transition-state theory on rev-vdW-DF2//r2SCAN+rVV10 (no better than guessing on published processes) run on bare Si(100), with buckled dimers (p(2×2)) versus amorphous Si3N4 with 4.3 NH2 and 4.3 NH per nm², initial uptake of AsH3 with no inhibitor, at 10 Pa precursor (remark: this method missed its lab check on sticking probabilities; first steps on ideal surfaces, not a film's selectivity; one patch of a glass that a learned potential made; the limits are for a further step that takes 1 s or no time; the slab has a lower form; this approach missed its lab check on selectivity) finished: log10(uptake rate on bare Si / uptake rate on Si3N4) at 400 °C (lower bound) = 7.5, log10(uptake rate on bare Si / uptake rate on Si3N4) at 500 °C (lower bound) = 4.8, log10(uptake rate on bare Si / uptake rate on Si3N4) at 600 °C (lower bound) = 2.8, upper limit on the base-10 logarithm of the ratio of precursor uptake rates on bare silicon versus Si3N4 at 400 °C = 16.3, upper limit on the base-10 logarithm of the ratio of precursor uptake rates on bare silicon versus Si3N4 at 500 °C = 16.0, upper limit on the base-10 logarithm of the ratio of precursor uptake rates on bare silicon versus Si3N4 at 600 °C = 14.5